Computed values

Formula, Space group, System, Method, Remark, Result
"amorphous mixed oxide of indium, gallium and zinc in the atomic proportions 2:3:1", -, "O atom (bonded to 1 In, 1 Ga and 1 Zn; 3.79 Å from the defect) at an O vacancy holding one H (charge -1; as H on metal; the missing O was bonded to 2 In, 1 Ga and 1 Zn; nearest metals In at 1.5 Å, In at 1.8 Å, In at 2.6 Å, In at 2.8 Å and Ga at 3.4 Å)", r2SCAN, "such values missed their lab check; a learned potential made the glass; metals trap two of the electrons, and in HSE06 such forms are almost never as stable as charge +1", C_Q (e²qQ/h) of ¹⁷O -4.77 MHz; electric field gradient asymmetry parameter 0.22
freestanding (100)-oriented rutile SnO2 (P42/mnm) film 6 cation layers thick, -, "2×1 cell, with 1 × (O replaced by 2 F) on each face per 30 Å² cell", PBEsol on r2SCAN+rVV10 geometries, not checked against measurements, "surface formation energy (mean of both faces, relative to the crystal and free HF and H2O at 0 K) 0.63 J/m²; energy relative to the bulk rutile (P42/mnm) phase and free HF and H2O at 0 K 198.2 meV per cation; oxygen-to-fluorine substitution energy of the bare film per O replaced by 2 F (reactant HF, byproduct H2O, negative if favorable) -1.215 eV; unsigned vacuum potential jump ΔV_vac between opposite faces 0.00 eV"
bare Ru(0001), -, "reaction RuO4 → RuO3* + O* (dissociative adsorption), 1.01 nm² cell", r2SCAN+rVV10, not checked against measurements; a further reaction gives a lower product, "reaction energy with the separated reactants as the zero of energy, to the product -5.53 eV"
Ne + Ne system (two neutral atoms in free space), -, "state: lowest found, energy reference: free atoms", scalar-relativistic CCSD(T), the same calculation in r2SCAN missed its lab check on noble gases' repulsion below 80 eV, interatomic potential energy U(r) at r = 1.4 Å 5.982 eV; interatomic potential energy U(r) at r = 1.5 Å 3.758 eV; interatomic potential energy U(r) at r = 1.6 Å 2.358 eV; interatomic potential energy U(r) at r = 1.8 Å 0.922 eV; interatomic potential energy U(r) at r = 2 Å 0.353 eV; interatomic potential energy U(r) at r = 2.2 Å 0.130 eV
InGaZnO4, P2/m, "Ag on Ga's site, with its cations ordered, net spin 0 μB at charge 0 and 1 μB at charge -1", HISS, such values missed their lab check, "vertical transition energy for radiative electron capture, initial charge state 0 1.14 eV; vertical defect-to-conduction-band transition energy, initial charge -1 3.28 eV; vertical optical emission energy, defect to valence band, charge -1 before capture 0.76 eV; vertical photoionization energy for hole emission from charge state 0 2.91 eV"
α-cristobalite SiO2 (101) with silanol number α_OH = 4.9 nm⁻² (single silanols), -, "surface O atom (bonded to Si, and to Hf of the adsorbate; 0.3 Å below the adsorbate-free surface's top heavy atom) beside the adsorbed product of the step O-Hf(C5H5)(NMe2)2* + H2S → O-Hf(C5H5)(NMe2)(SH)* + HNMe2 (earlier: HfCp(NMe2)3 binds at O-H and loses NMe2 as HNMe2), θ = 0.61 nm⁻²", PBEsol ΔSCF on r2SCAN+rVV10 geometries, "its lab check passed, but had no case like this; the product may have lower forms", oxygen 1s ionisation energy referred to the adsorbate-free surface's vacuum level after calibration against a single measured line 536.74 eV; binding energy offset of the oxygen 1s photoemission peak from the substrate's own peak -1.21 eV
NbAs, I41md, "free-standing 1.77 nm thick (001) film, 12 atomic layers, unlike faces with the top one Nb-terminated, with 8.3 N atoms/nm² adsorbed in an ordered layer on the top face, 300 K, current along the more conductive in-plane <100> axis", r2SCAN, not checked against measurements, Sharvin conductance per unit width with E_F shifted by -0.2 eV 9.04 G₀/nm; Sharvin conductance per unit width with E_F shifted by -0.1 eV 8.69 G₀/nm; Sharvin conductance per unit width with E_F shifted by +0.1 eV 5.39 G₀/nm; Sharvin conductance per unit width with E_F shifted by +0.2 eV 4.83 G₀/nm
ZnTe (zinc telluride), F-43m, "Se_Te at the (111) CTB, rotational twin, charge state 0", HSE06 on r2SCAN geometries, not checked against measurements, "E_seg at the site nearest the fault plane, negative for binding 0.004 eV; E_seg at the most stable site near the fault, negative for binding 0.001 eV"
bare Mo(110), -, "MoO2Cl2 adsorbed on a full inhibitor layer of HCOOH (bound by HCOOH → CHO2* + ½ H2; 7.2 per nm²), 1.54 nm² cell, gas at 10 Pa", transition-state theory on r2SCAN+rVV10, "not checked against measurements; the adsorbed precursor is ionized, so this holds only at about one per cell; with estimated vibrations", "log10 of the equilibrium fractional coverage by the intact molecule at 400 °C, ignoring reactions -7.7"
one C atom filling a single Ti vacancy 4.7 Å beneath the Si-terminated (111) facet of TiSi2 (C54), -, "a < b < c setting, C relaxes off-site", RPBE on rescaled rev-vdW-DF2 geometries, "the same calculation in rev-vdW-DF2 missed its lab check on pure metals; the clean surface is partly reconstructed; metastable, as a structure with a displaced host atom lies lower", "substitution energy of C for Ti (C referenced to gas-phase CH4 minus 2 H2, Ti to solid Ti) 6.43 eV"
gas-phase dissociative electron attachment e⁻ + Hf(NMe2)2(OMe) → Hf(NMe2)2⁻ + OCH3, -, -, PBE0-D3(BJ)//ωB97X-D3(BJ), not checked against measurements, 0 K thermochemical limit for the reaction 4.81 eV
H-terminated 4H-SiC(0001) (one H per surface Si atom), -, "etch step (*C)3SiH + I(g) → (*C)3Si• + HI(g) (I• taking H), 0.98 nm² supercell", r2SCAN+rVV10, on the hexagonally stacked one of this polytype's two terraces, "HOMO level of the slab before the etch step (E_vac = 0) -6.13 eV; slab LUMO energy vs. vacuum before the reaction step -3.29 eV; E_HOMO of the reacted slab (E_vac = 0, any gas product removed) -5.37 eV; position of the slab's lowest empty electronic level after the step and loss of any gaseous product (vacuum level set to zero) -3.63 eV"
gas-phase dissociative electron attachment e⁻ + NiF(dmap) → Ni(dmap)⁻ + F, -, dmap: 1-dimethylamino-2-propoxo, PBE0-D3(BJ)//ωB97X-D3(BJ), not checked against measurements; a ground state's spin is unsure, 0 K thermochemical limit for the reaction 4.88 eV
hydroxylated (-111) surface of monoclinic HfO2 with 2.3 terminal and 2.3 bridging OH groups per nm², -, "C atom (in C13H17HfO; bonded to 3 H and C; one of 2 alike) of the adsorbed product of the step O-H* + Hf(MeCp)2Me(OMe) → O-Hf(MeCp)2(OMe)* + CH4, θ = 0.76 nm⁻²", HSE06 ΔSCF on r2SCAN+rVV10 geometries, not checked against measurements; the product may have lower forms, core-level C 1s binding-energy shift (relative to C bonded to 3 H and C in gaseous Hf(MeCp)2Me(OMe)) -0.16 eV
Si2N2O, Cmc21, "vacancy of N next to interstitial H, charge -1, spin 1/2, about C1 symmetry, nucleus: N with 3 Si at 1.71 to 1.78 Å, 3.21 Å from the atom with the most spin", r2SCAN on HSE06 geometries, this charge is never the stable one, ¹⁴N quadrupole coupling constant e²qQ/h -2.10 MHz; integrated spin magnetization in the atom's Voronoi volume 0.056 electrons
an isolated pair of neutral Be and Y atoms, -, "lowest electronic state found, head-on collision, by centre-of-mass energy", scalar-relativistic Hartree-Fock, not checked against measurements, closest-approach distance at 1000 eV 0.3478 Å; closest-approach distance at 3000 eV 0.2036 Å
gaseous O2, -, name: oxygen, binary-encounter-Bethe (BEB) theory on Hartree-Fock orbitals with an ωB97M-V threshold, its ionization threshold is unsure, peak electron-impact total ionization cross section (TICS) 2.67 Å²
organosilicate glass (SiCOH) with CH2 as a quarter of its bridges (modelled as Si32C16O48H32), -, "reaction Si-O + H2O → Si-OH + H-O of one molecule with one Si-O bond, at one 1.63 Å bond picked as typical, with the attacked Si bonded to 2 O and 2 C, and the leaving O to 2 Si at an angle of 145° to the bond", r2SCAN+rVV10, this method missed its lab check on reaction energies; the glass is a bond-switching model, change in Gibbs free energy on reaction at 1 bar per gaseous species and 25 °C 1.37 eV; change in Gibbs free energy on reaction at 1 bar per gaseous species and 400 °C 1.97 eV; change in Gibbs free energy on reaction at 1 bar per gaseous species and 900 °C 2.74 eV
gas-phase reaction Al(NMe2)3 + H2S → Al(NMe2)2(SH) + HNMe2, -, -, r2SCAN-D4//PBE0-D3(BJ), not checked against measurements; the reactants first form a complex; the barrier from the reactants' complex may be much higher, "enthalpy of activation at 298 K (one step, relative to separated reactants) -25.0 kJ/mol"
gas-phase ion-pair formation e⁻ + tBuNH2 → NHtBu⁺ (rearranged) + H⁻ + e⁻, -, parent molecule: tert-butylamine, CCSD(T)//ωB97X-D3(BJ), not checked against measurements, 0 K thermochemical limit for the reaction 8.58 eV
Ge (Fd-3m) doped with 1.56 at.% substitutional P (6.8×10²⁰ cm⁻³), -, "periodic charge-neutral doping, pristine r2SCAN lattice constants, SOC not included, using the L-valley conduction band edge", TASK on r2SCAN geometries, not checked against measurements; the sampled k-points may miss some valleys, height of the Fermi level above the conduction band bottom 0.385 eV
wurtzite ZnO with Be on 25% of the cation sites, -, "(0001) film at -3% biaxial strain, one quasi-random Zn36Be12O48 cell", LDA, the same calculation in HSE06 missed its lab check, theoretical band gap (counting any defect levels) 1.67 eV
cuprite (dicopper oxide), -, As_O, r2SCAN with HSE06 band edges, "spin-orbit coupling matters here, and is left out; the carriers probably lie mostly on the host's atoms; this method missed its lab check", (−1/0) defect level above the top of the valence band 1.29 eV; (−1/0) defect level below the bottom of the conduction band 0.75 eV
amorphous Ta2O5 with 4.7 OH per nm², -, "HfCl4 adsorbed on a full inhibitor layer of aniline (bound by aniline + OH* → C6H6N* + H2O; 3.9 per nm²), 1.27 nm² cell", optB88-vdW//r2SCAN+rVV10, not checked against measurements; one patch of a glass that a learned potential made; the slab has a lower form, molecular ΔE_ads (negative for binding) -0.70 eV
amorphous Si3N4 with 4.3 F and 4.3 NH per nm², -, "reaction MoF6 → MoF5* + F* (opening one of the surface's Si-N bonds), 1.16 nm² cell, gas at 10 Pa", transition-state theory on HSE06-D3(BJ)//r2SCAN+rVV10, "r2SCAN+rVV10 missed its lab check on sticking probabilities; a higher saddle may lie on the way; its edge-sharing tetrahedra may be unusually reactive; no saddle was found; one patch of a glass that a learned potential made; the product can fall back, so it assumes a further step that takes 1 s; the slab has a lower form", "log10 of the net rate per site in s⁻¹ at 150 °C, for this reaction in the absence of competing ones 0.4; log10 of the net rate per site in s⁻¹ at 250 °C, for this reaction in the absence of competing ones -2.1; log10 of the net rate per site in s⁻¹ at 350 °C, for this reaction in the absence of competing ones -3.7; log10 of the net rate per site in s⁻¹ at 450 °C, for this reaction in the absence of competing ones -4.9"
"hydroxylated monoclinic ZrO2(-111), with 4.5 bridging OH per nm²", -, "surface O atom (bonded to H and Zr, and to Hf of the adsorbate; 0.4 Å above the adsorbate-free surface's top heavy atom) beside the adsorbed product of the step O-H* + HfCl4 → O-HfCl3* + HCl, coverage 0.75 per nm²", HSE06 ΔSCF on r2SCAN+rVV10 geometries, "its lab check passed, but had no case like this; the product may have lower forms", oxygen 1s ionisation energy referred to the adsorbate-free surface's vacuum level after calibration against a single measured line 536.57 eV; binding energy offset of the oxygen 1s photoemission peak from the substrate's own peak 1.94 eV
cyclo[CH2CH2CH2CH2CH2]* → cyclo[CH2CH2CH2CH2CH]* + H* on Al/Ni-terminated NiAl(110), -, -, optB88-vdW//rev-vdW-DF2, not checked against measurements, Δ_rE for separately adsorbed species 0.71 eV
"wz-GaN:Ca,Ti with 12.5% Ca and 12.5% Ti as percentages of all cation sites", -, "zero stress, one Ga36Ca6Ti6N48 special quasirandom structure (SQS)", LDA, not checked against measurements, "κ_⊥ (static, perpendicular to c, fixed strain) 11.56; static dielectric constant parallel to c at constant strain, ε_∥^S 13.32"
"Cl-terminated Si(100)-(2×1), one Cl per dimer atom", -, "etch step (*Si)2(*SiCl)Si• + BCl3(g) → (*Si)2(*SiCl)SiCl + BCl2(g) (the dangling bond taking Cl from BCl3), surface unit cell of 1.18 nm²", r2SCAN+rVV10, -, d(Si–Cl) of the new bond in the product 2.06 Å
B substituting for Si at the coincidence interface of B20 CoSi(001) with Ta-terminated WC-type TaN(0001), -, "solute on an Si site 1.2 Å from the interface, one per 1.54 nm², 8:21 cell match, 0° rotation, TaN strain -0.5% and -1.5%", r2SCAN, "not checked against measurements; an idealized interface, with no sites tried inside the TaN; the host has moments that may be an artifact; the interface was relaxed in a higher electronic state", energy of the segregated solute minus that of the solute on a substitutional site in bulk CoSi -0.96 eV
gaseous YO, -, name: yttrium monoxide, ωB97X-D3(BJ), -, Hirshfeld charge of the yttrium atom 0.61 e; Hirshfeld charge of the oxygen atom -0.61 e; spin population (Hirshfeld) of the yttrium atom 1.00; spin population (Hirshfeld) of the oxygen atom 0.00
Ru2Si, Pnma, Ru on Si's site paired with one Si vacancy, RPBE, the same calculation in r2SCAN missed its lab check on diffusion in compounds; its lowest form is Ru vacancy plus 2 × Ru on Si's site, effective E_f of the defect in stoichiometric material at 300 °C 2.97 eV